{"formula": "monoclinic Ga7HgAs8", "sg": "Cm", "case": "two solute atoms near each other", "xc": "PBE", "shortest Hg–Hg distance [Å]": 4.041}